{"formula": "AlAuSr2", "sg": "R3m", "xc": "MS0", "remark": "doubtful: it includes the strain energy of another functional's geometry", "formation energy [eV/atom]": -0.54}
{"formula": "Pb3SnIr4", "sg": "Imm2", "xc": "r2SCAN", "formation energy [eV/atom]": 0.07}
{"formula": "Al4Se3STe2", "sg": "Cm", "xc": "PET-OMAD-S+D3(BJ) (machine-learned potential)", "formation energy [eV/atom]": -0.67}
{"formula": "NbK7As4", "sg": "Pmn2_1", "xc": "PET-OMat-S (machine-learned potential)", "formation energy [eV/atom]": -0.47}